HSE06 on r2SCAN+rVV10 geometries gives GaN in the flat-layer P6_3/mmc-type hexagonal structure (planarity imposed), 16.7% of cation sites occupied by La (clamped to the wurtzite phase's (0001) plane at 0% biaxial strain, one quasi-random Ga40La8N48 cell) (remark: not checked against measurements) an energy relative to the wurtzite film of 444.3 meV per formula unit.
r2SCAN + dilute-defect thermodynamics predicts that Pd$_{2}$Si (No. 189) (0.2 at.% excess Si) (remark: this method missed its lab check on diffusion in compounds; a lower path may exist; the crystal distorts easily, so it may depend on the cell) has an effective activation energy for diffusion along c via the Si antisite-vacancy pair at 300 °C (formation + migration) of 2.69 eV.